compound, case, theory, remark, electromechanical coupling kt² [%]
wurtzite Al₀.₇₅Sc₀.₂₅N with charge-compensating vacancies on 2.08% of cation sites and 2.08% of N sites, "stress-free, one quasi-random Al35Sc12N47 cell", HSE06 hybrid DFT, the same calculation in r2SCAN+rVV10 missed its lab check, 20.8
"magnesium- and tantalum-codoped wurtzite GaN, with 33.3% and 16.7% of cation sites occupied, respectively", "stress-free, one quasi-random Ga24Mg16Ta8N48 cell", HSE06 hybrid DFT, not checked against measurements, 11.1
wurtzite AlN with Gd on 4.17% of the cation sites, "stress-free, one quasi-random Al46Gd2N48 cell", HSE06 hybrid DFT, the same calculation in r2SCAN+rVV10 missed its lab check, 7.5
wurtzite GaN with 33.3% Sc on the cation sublattice, "stress-free, one quasi-random Ga32Sc16N48 cell", HSE06 hybrid DFT, not checked against measurements, 9.3
"calcium- and silicon-codoped wurtzite Al₀.₇₅Sc₀.₂₅N, with 2.08% and 2.08% of cation sites occupied, respectively", "stress-free, one quasi-random Al34Sc12SiCaN48 cell", r²SCAN+rVV10, this method missed its lab check, 14.7
wurtzite AlN with Ca on 16.7% of the cation sites and Zr on 16.7% of the cation sites, "(0001) film at -2% biaxial strain, one quasi-random Al32Ca8Zr8N48 cell", DFT-LDA, the same calculation in r2SCAN+rVV10 missed its lab check, 7.9
wurtzite polymorph of GaN, (0001) film at +1% biaxial strain, r2SCAN meta-GGA, not checked against measurements, 1.9
wurtzite GaN with 6.25% B on the cation sublattice, "stress-free, one quasi-random Ga45B3N48 cell", HSE06 hybrid DFT, not checked against measurements, 1.2
"magnesium- and silicon-codoped wurtzite AlN, with 25% and 25% of cation sites occupied, respectively", "stress-free, one quasi-random Al24Mg12Si12N48 cell", HSE06 hybrid DFT, the same calculation in r2SCAN+rVV10 missed its lab check, 7.3
wurtzite ZnO with 33.3% Sr on the cation sublattice, "stress-free, one quasi-random Zn32Sr16O48 cell", r²SCAN+rVV10, not checked against measurements; linear only in small fields; linear only in small strains, 6.9
"calcium- and hafnium-codoped wurtzite AlN, with 8.33% and 8.33% of cation sites occupied, respectively", "(0001) film at -2% biaxial strain, one quasi-random Al40Ca4Hf4N48 cell", r2SCAN meta-GGA, the same calculation in r2SCAN+rVV10 missed its lab check, 4.5
wurtzite GaN with Sc on 16.7% of the cation sites, "(0001) film at +1% biaxial strain, one quasi-random Ga40Sc8N48 cell", r²SCAN+rVV10, not checked against measurements, 6.3
wurtzite Al0.75Sc0.25N with Be on 8.33% of the cation sites and O on 8.33% of the anion sites, "stress-free, one quasi-random Al32Sc12Be4N44O4 cell", DFT-LDA, the same calculation in r2SCAN+rVV10 missed its lab check, 23.3
"beryllium- and titanium-codoped wurtzite GaN, with 8.33% and 8.33% of cation sites occupied, respectively", "stress-free, one quasi-random Ga40Be4Ti4N48 cell", r²SCAN+rVV10, not checked against measurements, 1.5
wurtzite GaN with 8.33% In on the cation sublattice, "(0001) film at +1% biaxial strain, one quasi-random Ga44In4N48 cell", DFT (PBEsol), not checked against measurements, 2.3
wurtzite Ga₀.₇₅Sc₀.₂₅N with 2.08% Gd on the cation sublattice, "stress-free, one quasi-random Ga35Sc12GdN48 cell", DFT-LDA, not checked against measurements, 8.3